First-principles data

Task: estimate the r2SCAN+rVV10 result for an inhibitor layer of ethanol (bound by EtOH + OH* → C2H5O* + H2O) on amorphous Ta2O5 with 4.7 OH per nm² (1.27 nm² cell) (remark: this method missed its lab check on layers' densities and losses; one patch of a glass that a learned potential made; the slab has a lower form).
Answer: reaction energy per added molecule (from 0 to 0.8 per nm²) -0.31 eV, reaction energy per added molecule (from 0.8 to 1.6 per nm²) -0.33 eV, reaction energy per added molecule (from 1.6 to 2.4 per nm²) -0.33 eV, reaction energy per added molecule (from 2.4 to 3.1 per nm²) -0.26 eV, reaction energy per added molecule (from 3.1 to 3.9 per nm²) -0.29 eV and reaction energy per added molecule (from 3.9 to 4.7 per nm²) 0.17 eV

Q: What does HSE06-D3(BJ)//r2SCAN+rVV10 give for an inhibitor layer of (dimethylamino)trimethylsilane (bound by SiMe3(NMe2) + H* → SiC3H9* + C2H7N) on Ge(100)-(2×1), with one H on each dimer atom (1.28 nm² cell) (remark: r2SCAN+rVV10 missed its lab check on layers' densities and losses; this layer may not form)?
A: The reaction energy per added molecule (from 0 to 0.8 per nm²) is -0.35 eV, the reaction energy per added molecule (from 0.8 to 1.6 per nm²) is -0.38 eV and the reaction energy per added molecule (from 1.6 to 2.3 per nm²) is -0.04 eV.

Task: estimate the rev-vdW-DF2 result for an ordered monolayer of the alkene C14H25F3 (Si-H* + R-CH=CH2 → Si-CH2CH2R*, R = 12,12,12-trifluorododecyl) on Si(111):H (1 H per topmost Si) (remark: not checked against measurements; a small difference, which magnifies errors).
Answer: reaction energy per added molecule (on going from 3.13 to 3.91 per nm², negative if favourable) -2.5 eV

Task: estimate the rev-vdW-DF2 result for an ordered monolayer of the thiol C6H5F9S (R-SH → RS* + ½ H2, R = 1H,1H,2H,2H-perfluorohexyl) on pristine (111) facet of Cu (remark: not checked against measurements; without the metal adatoms that real thiolates bind; a small difference, which magnifies errors).
Answer: reaction energy per added molecule (on going from 2.60 to 3.04 per nm², negative if favourable) -2.4 eV and reaction energy per added molecule (on going from 3.04 to 3.64 per nm², negative if favourable) -1.3 eV

Task: estimate the rev-vdW-DF2 result for an ordered monolayer of the sulfonic acid C4H10O3S (R-SO3H → RSO3* + ½ H2, R = butyl) on pristine (0001) facet of Ru (remark: not checked against measurements; a small difference, which magnifies errors).
Answer: reaction energy per added molecule (on going from 3.17 to 3.97 per nm², negative if favourable) -2.0 eV and reaction energy per added molecule (on going from 3.97 to 4.54 per nm², negative if favourable) -2.3 eV

Q: What does HSE06-D3(BJ)//r2SCAN+rVV10 give for an inhibitor layer of aniline (bound by aniline → C6H6N* + H*, opening a bond of the surface) on Si0.5Ge0.5(100)-(2×1):H (1 H per dimer atom) (in-plane cell area 1.22 nm²) (remark: r2SCAN+rVV10 missed its lab check on layers' densities and losses; this layer may not form)?
A: The reaction energy per added molecule (from 0 to 0.8 per nm²) is -0.58 eV, the reaction energy per added molecule (from 0.8 to 1.6 per nm²) is -0.87 eV, the reaction energy per added molecule (from 1.6 to 2.4 per nm²) is -0.46 eV and the reaction energy per added molecule (from 2.4 to 3.3 per nm²) is -0.51 eV.

Q: What does BEEF-vdW on rev-vdW-DF2 geometries give for an ordered monolayer of the thiol C11H22S (R-SH → RS* + H*, R = undec-10-enyl, H* on a surface anion) on clean TiO2 anatase (101) (remark: not checked against measurements; a small difference, which magnifies errors; at one density or more, protons moved, so the layer isn't quite the equation's product)?
A: The reaction energy per added molecule (on going from 2.58 to 3.45 per nm², negative if favourable) is -0.9 eV and the reaction energy per added molecule (on going from 3.45 to 5.17 per nm², negative if favourable) is -0.3 eV.

Task: estimate the rev-vdW-DF2//r2SCAN+rVV10 result for an inhibitor layer of acetylacetone (enol) (bound by Hacac → C5H7O2* + H*, opening a bond of the surface) on amorphous SiO2 with 4.1 OH per nm² (1.45 nm² cell) (remark: r2SCAN+rVV10 missed its lab check on layers' densities and losses; one more molecule would fit; one patch of a glass that a learned potential made; the slab has a lower form; this layer may not form).
Answer: reaction energy per added molecule (from 0 to 0.7 per nm²) -1.00 eV and reaction energy per added molecule (from 0.7 to 1.4 per nm²) -0.38 eV

Task: estimate the optB88-vdW on rev-vdW-DF2 geometries result for an ordered monolayer of the phosphonic acid C8H19O3P (R-PO(OH)2 → RPO3H* + ½ H2, R = octyl) on pristine (111) facet of Au (remark: not checked against measurements; without the herringbone reconstruction; a small difference, which magnifies errors).
Answer: reaction energy per added molecule (on going from 3.43 to 3.92 per nm², negative if favourable) -1.3 eV and reaction energy per added molecule (on going from 3.92 to 4.58 per nm², negative if favourable) -1.9 eV

Task: estimate the RPBE//r2SCAN+rVV10 result for an inhibitor layer of hexamethyldisilazane (bound by SiMe3(NHSiMe3) → SiC3H10N* + SiC3H9*) on clean (110) surface of molybdenum (in-plane cell area 1.54 nm²) (remark: r2SCAN+rVV10 missed its lab check on layers' densities and losses).
Answer: reaction energy per added molecule (from 0 to 0.7 per nm²) -0.23 eV, reaction energy per added molecule (from 0.7 to 1.3 per nm²) 0.05 eV and reaction energy per added molecule (from 1.3 to 2 per nm²) 5.04 eV

Q: What does r2SCAN+rVV10 on rev-vdW-DF2 geometries give for an ordered monolayer of the aminosilane C10H17NSi (O-H* + R-SiMe2(NMe2) → O-SiMe2R* + HNMe2, R = phenyl) on hydroxylated α-Al2O3(0001) surface with 15.3 bridging OH groups per nm² (remark: not checked against measurements; a small difference, which magnifies errors; at one density or more, includes a rearrangement of the surface)?
A: The reaction energy per added molecule (on going from 2.56 to 3.41 per nm², negative if favourable) is 4.2 eV.

Task: estimate the BEEF-vdW on rev-vdW-DF2 geometries result for an ordered monolayer of the alkyne C12H5F17 (R-C≡CH → RCC* + ½ H2, R = 1H,1H,2H,2H-perfluorodecyl) on pristine (110) facet of W (remark: not checked against measurements; a small difference, which magnifies errors).
Answer: reaction energy per added molecule (on going from 2.36 to 2.83 per nm², negative if favourable) -4.2 eV and reaction energy per added molecule (on going from 2.83 to 3.54 per nm², negative if favourable) -5.2 eV

Task: estimate the HSE06-D3(BJ)//r2SCAN+rVV10 result for an inhibitor layer of 3-hexyne (bound by hexyne + H* → C6H11*) on amorphous WO3 with 4.1 OH per nm² (a model of tungsten's native oxide) (1.46 nm² cell) (remark: r2SCAN+rVV10 missed its lab check on layers' densities and losses; one patch of a glass that a learned potential made).
Answer: reaction energy per added molecule (from 0 to 0.7 per nm²) -1.93 eV, reaction energy per added molecule (from 0.7 to 1.4 per nm²) -1.95 eV, reaction energy per added molecule (from 1.4 to 2 per nm²) -1.67 eV, reaction energy per added molecule (from 2 to 2.7 per nm²) -1.35 eV and reaction energy per added molecule (from 2.7 to 3.4 per nm²) -0.51 eV

Task: estimate the optB88-vdW on rev-vdW-DF2 geometries result for an ordered monolayer of the phosphonic acid C6H6F9O3P (R-PO(OH)2 → RPO3H* + H*, R = 1H,1H,2H,2H-perfluorohexyl, H* on a surface anion) on bare (111) surface of Cu2O (remark: not checked against measurements; a non-stoichiometric surface may be more stable; a small difference, which magnifies errors; at one density or more, a proton has passed between the heads, so the equation gives their average form; at one density or more, includes a rearrangement of the surface; at one density or more, protons moved, so the layer isn't quite the equation's product).
Answer: reaction energy per added molecule (on going from 1.61 to 2.15 per nm², negative if favourable) -3.1 eV

Task: estimate the BEEF-vdW on rev-vdW-DF2 geometries result for an ordered monolayer of the phosphonic acid C11H25O3P (R-PO(OH)2 → RPO3H* + H*, R = undecyl, H* on a surface anion) on pristine m-HfO2(-111) (remark: not checked against measurements; a small difference, which magnifies errors; at one density or more, a proton has passed between the heads, so the equation gives their average form; at one density or more, protons moved, so the layer isn't quite the equation's product).
Answer: reaction energy per added molecule (on going from 2.29 to 4.58 per nm², negative if favourable) -1.4 eV

Task: estimate the r2SCAN+rVV10 on rev-vdW-DF2 geometries result for an ordered monolayer of the thiol C4H10S (R-SH → RS* + H*, R = butyl, H* on a surface anion) on pristine m-ZrO2(-111) (remark: not checked against measurements; a small difference, which magnifies errors; at one density or more, protons moved, so the layer isn't quite the equation's product).
Answer: reaction energy per added molecule (on going from 2.25 to 4.51 per nm², negative if favourable) -1.0 eV

Task: estimate the optB88-vdW//r2SCAN+rVV10 result for an inhibitor layer of diethyl sulfide (bound by Et2S → C2H5S* + C2H5*) on bare TiN(100) (1.78 nm² cell) (remark: r2SCAN+rVV10 missed its lab check on layers' densities and losses; its electronic state is in doubt).
Answer: reaction energy per added molecule (from 2.2 to 2.8 per nm²) -0.42 eV

Q: What does optB88-vdW//r2SCAN+rVV10 give for an inhibitor layer of trichloro(propyl)silane (bound by Si(nPr)Cl3 + H* → SiC3H7Cl2* + HCl) on a-Si3N4 slab terminated by NH2 (4.3 nm⁻²) and NH (4.3 nm⁻²) (in-plane cell area 1.16 nm²) (remark: r2SCAN+rVV10 missed its lab check on layers' densities and losses; one patch of a glass that a learned potential made; sensitive to the site; the slab has a lower form)?
A: The reaction energy per added molecule (from 0 to 0.9 per nm²) is -0.70 eV, the reaction energy per added molecule (from 0.9 to 1.7 per nm²) is -0.45 eV, the reaction energy per added molecule (from 1.7 to 2.6 per nm²) is -0.09 eV and the reaction energy per added molecule (from 2.6 to 3.4 per nm²) is 0.50 eV.

Q: What does optB88-vdW on rev-vdW-DF2 geometries give for an ordered monolayer of the thiol C6H5F9S (R-SH → RS* + ½ H2, R = 1H,1H,2H,2H-perfluorohexyl) on pristine (111) facet of Ag (remark: not checked against measurements; without the metal adatoms that real thiolates bind; a small difference, which magnifies errors)?
A: The reaction energy per added molecule (on going from 2.32 to 2.78 per nm², negative if favourable) is -1.3 eV and the reaction energy per added molecule (on going from 2.78 to 3.47 per nm², negative if favourable) is -1.5 eV.